First-principles data

- intermetallic SrIr2In2 (I4/mmm), germanium on the indium site, 1 out of 10: HSE06 substitution energy -0.33 eV